DFT results

When ScFeRh2 (No. 123) is calculated with DFT (r2SCAN), the imaginary part of the dielectric constant due to interband transitions at 3 eV is 17 and the imaginary part of the dielectric constant due to interband transitions at 5 eV is 11.

When Ca6Zn5Ge (No. 65) is calculated with DFT (r2SCAN), the C44 is 37.1 GPa, the C55 is 37.3 GPa and the C66 is 16.6 GPa.